Computed values

Ge on La's site next to interstitial O in hexagonal La2O3 (P-3m1) (charge 0, spin 1/2, about C1 symmetry, nucleus: Ge with 4 O at 1.76 to 1.78 Å, part of the defect, 3.1 Å from the atom with the most spin) was studied in DD-PBE0 on HSE06 geometries (remark: this charge is never the stable one), where its quadrupole coupling eQVzz/h of ⁷³Ge equals -11.5 MHz and its net spin on the atom (in its Voronoi cell) equals -0.003 electrons.
Within DFT-HSE06, Tc incorporated on the Ge sublattice in rutile germanium(IV) oxide (P4₂/mnm, No. 136) (charge +1, spin 1, about C2h symmetry, nucleus: Ge with 6 O at 1.87 to 1.95 Å, 3.48 Å from the atom with the most spin, mean of 2 alike) (remark: the ground state is unsure) is found to have a quadrupole coupling eQVzz/h of ⁷³Ge of 19.5 MHz, a field-gradient asymmetry η of 0.89, a net spin on the atom (in its Voronoi cell) of 0.004 electrons, a net s spin on the atom (in its PAW sphere) of 0.002 electrons, a net p spin on the atom (in its PAW sphere) of 0.002 electrons and a net d spin on the atom (in its PAW sphere) of 0.001 electrons.